- Au(H2O)2+ + C2H8N2 = Au(C2H9N2)(OH)+ + H2O (aqueous), ligand, in any protonation state: ethylenediamine: PBE0-D3(BJ)/SMD//B3LYP-D4 with 12 explicit outer waters (remark: the same calculation in ωB97M-V/SMD missed its lab check; the method's mean absolute error on like measurements is 2.2 log units; a structure keeps a stray imaginary mode) base-10 logarithm of the binding constant K at 25 °C 15.8
- the aqueous equilibrium [In(H2O)6]³⁺ + C5H7O2⁻ ⇌ [In(C5H7O2)(H2O)4]²⁺ + 2 H2O, ligand, in any protonation state: acetylacetonate: ωB97M-V/SMD//B3LYP-D4 with 12 explicit outer waters plus a DLPNO-CCSD(T) correction found without them (remark: the same calculation in ωB97M-V/SMD missed its lab check; the method's mean absolute error on like measurements is 2.3 log units) base-10 logarithm of the binding constant K at 25 °C 12.4
- ligand substitution [Mg(H2O)6]²⁺ + HPO4²⁻ ⇄ [Mg(HPO4)(H2O)5]⁰ + H2O in aqueous medium, ligand, in any protonation state: phosphate: r2SCAN-D4/SMD//B3LYP-D4 with 12 explicit outer waters (remark: the same calculation in ωB97M-V/SMD missed its lab check; the method's mean absolute error on like measurements is 1.9 log units) base-10 logarithm of the binding constant K at 25 °C 3.6
- ligand-exchange equilibrium [La(H2O)9]³⁺ + NO3⁻ ⇄ [La(NO3)(H2O)7]²⁺ + 2 H2O in aqueous medium, ligand, in any protonation state: nitrate: LC-ωPBE-D3(BJ)/SMD//B3LYP-D4 with no outer waters (remark: the same calculation in ωB97M-V/SMD missed its lab check; the method's mean absolute error on like measurements is 8.8 log units) base-10 logarithm of the binding constant K at 25 °C 0.9
- Cu(C2H3N3)(H2O)2+ + C2H3N3 = Cu(C2H3N3)2(H2O)+ + H2O (aqueous), ligand, in any protonation state: 1,2,4-triazole: PBE0-D3(BJ)/SMD//B3LYP-D4 with 12 explicit outer waters (remark: the same calculation in ωB97M-V/SMD missed its lab check; the method's mean absolute error on like measurements is 2.2 log units; a structure keeps a stray imaginary mode) base-10 logarithm of the binding constant K at 25 °C 4.8
- the aqueous equilibrium [Sr(H2O)9]²⁺ + C2O4²⁻ ⇌ [Sr(C2O4)(H2O)6] + 3 H2O, ligand, in any protonation state: oxalate: r2SCAN-D4/SMD//B3LYP-D4 with no outer waters (remark: the same calculation in ωB97M-V/SMD missed its lab check; the method's mean absolute error on like measurements is 8.8 log units) base-10 logarithm of the binding constant K at 25 °C 7.1
- displacement of 2 H2O from [Sn(NH3)3(H2O)2]²⁺(aq) by NH3(aq) to form [Sn(NH3)4]²⁺(aq): r2SCAN-D4/SMD//B3LYP-D4 with no outer waters (remark: the same calculation in ωB97M-V/SMD missed its lab check; the method's mean absolute error on like measurements is 8.8 log units) base-10 logarithm of the binding constant K at 25 °C 3.0
- anation of [Ga(H2O)6]³⁺ by C2H3O2⁻ in aqueous medium to yield [Ga(C2H3O2)(H2O)5]²⁺ and H2O, ligand, in any protonation state: acetate: ωB97M-V/SMD//B3LYP-D4 with 12 explicit outer waters plus a DLPNO-CCSD(T) correction found without them (remark: the same calculation in ωB97M-V/SMD missed its lab check; the method's mean absolute error on like measurements is 2.3 log units; a structure keeps a stray imaginary mode) base-10 logarithm of the binding constant K at 25 °C 5.3
- formation of [Fe(C3H4N2)2(H2O)4]³⁺ from [Fe(C3H4N2)(H2O)5]³⁺ and C3H4N2 in water with loss of H2O, ligand, in any protonation state: imidazole: r2SCAN-D4/SMD//B3LYP-D4 with 12 explicit outer waters (remark: the same calculation in ωB97M-V/SMD missed its lab check; the method's mean absolute error on like measurements is 1.9 log units) base-10 logarithm of the binding constant K at 25 °C 4.2
- formation of [Ga(C2H6O2)(H2O)4]³⁺ from [Ga(H2O)6]³⁺ and C2H6O2 in aqueous solution with release of 2 H2O, ligand, in any protonation state: ethylene glycol: ωB97M-V/SMD//B3LYP-D4 with no outer waters (remark: this method missed its lab check; the method's mean absolute error on like measurements is 8.1 log units) base-10 logarithm of the binding constant K at 25 °C -0.3, ΔG°_rxn(25 °C) 1.9 kJ mol⁻¹
- the aqueous equilibrium [Ru(H2O)6]²⁺ + SO4²⁻ ⇌ [Ru(SO4)(H2O)5] + H2O, ligand, in any protonation state: sulfate: r2SCAN-D4/SMD//B3LYP-D4 with no outer waters (remark: the same calculation in ωB97M-V/SMD missed its lab check; the method's mean absolute error on like measurements is 8.8 log units; a structure keeps a stray imaginary mode) base-10 logarithm of the binding constant K at 25 °C 13.5
- reaction [Cu(H2O)4]⁺ + CH3S⁻ ⇌ [Cu(CH3S)(H2O)2] + 2 H2O in aqueous solution, ligand, in any protonation state: methanethiolate: PBE0-D3(BJ)/SMD//B3LYP-D4 with 12 explicit outer waters (remark: the same calculation in ωB97M-V/SMD missed its lab check; the method's mean absolute error on like measurements is 2.2 log units; a structure keeps a stray imaginary mode) base-10 logarithm of the binding constant K at 25 °C 11.5
- C6H5N3 binding to [Fe(H2O)6]²⁺ in water (giving [Fe(C6H5N3)(H2O)5]²⁺ + H2O), ligand, in any protonation state: benzotriazole: r2SCAN-D4/SMD//B3LYP-D4 with 12 explicit outer waters (remark: the same calculation in ωB97M-V/SMD missed its lab check; the method's mean absolute error on like measurements is 1.9 log units) base-10 logarithm of the binding constant K at 25 °C 0.8
- complex formation equilibrium [Y(H2O)8]³⁺ + C4H4O6²⁻ ⇄ [Y(C4H4O6)(H2O)5]⁺ + 3 H2O in aqueous medium, ligand, in any protonation state: L-tartrate: r2SCAN-D4/SMD//B3LYP-D4 with 12 explicit outer waters (remark: the same calculation in ωB97M-V/SMD missed its lab check; the method's mean absolute error on like measurements is 1.9 log units) base-10 logarithm of the binding constant K at 25 °C 9.6
- complex formation equilibrium [Fe(H2O)6]³⁺ + C3H5NO2S²⁻ ⇄ [Fe(C3H5NO2S)(H2O)3]⁺ + 3 H2O in aqueous medium, ligand, in any protonation state: L-cysteinate: r2SCAN-D4/SMD//B3LYP-D4 with 12 explicit outer waters (remark: the same calculation in ωB97M-V/SMD missed its lab check; the method's mean absolute error on like measurements is 1.9 log units; a ligand is largely a radical, so the oxidation state is only formal) base-10 logarithm of the binding constant K at 25 °C 18.8
- anation of [In(H2O)6]³⁺ by H3SiO4⁻ in aqueous medium to yield [In(H3SiO4)(H2O)5]²⁺ and H2O, ligand, in any protonation state: silicate: ωB97M-V/C-PCM//B3LYP-D4 with no outer waters (remark: the same calculation in ωB97M-V/SMD missed its lab check) base-10 logarithm of the binding constant K at 25 °C 28.5